First-principles data

Compound	Space group	Theory	Result
CrTiO₄	Pmn2₁	r²SCAN+U	density 4.54 g/cc; E_hull (compound itself excluded from the hull) 27 meV/atom; density of states at the Fermi level 0.09 per eV per atom
Ac₆CoInGa	Immm	DFT (r2SCAN)	density 8.19 g/cc; E_hull (compound itself excluded from the hull) 35 meV/atom; E_coh per atom 3.71 eV atom⁻¹; density of states at the Fermi level 0.81 per eV per atom